PBE predicts that B8 Fe1 V1 [P2/m] has a maximum on-site magnetic moment of 0.35 Bohr magnetons, a volume magnetization μ0M of 0.00 T, a Fermi-level spin polarization magnitude of 0.0 % and an energy gain of the FM state over the most stable alternative spin configuration of -1 meV per magnetic atom.
HSE06 predicts that Ag2 K3 O4 [C2/m] has a maximum on-site magnetic moment of 0.41 Bohr magnetons, a volume magnetization μ0M of 0.00 T and an energy gain of the FM state over the most stable alternative spin configuration of -14 meV per magnetic atom.
r2SCAN predicts that F6 K1 Rh1 [R-3] has a maximum on-site magnetic moment of 1.00 Bohr magnetons and a volume magnetization μ0M of 0.00 T.
r²SCAN+U gives Br1 Ca1 Fe1 O2 [C2/m] a maximum on-site magnetic moment of 3.82 Bohr magnetons, a volume magnetization μ0M of 0.00 T and an energy gain of the FM state over the most stable alternative spin configuration of -101 meV per magnetic atom.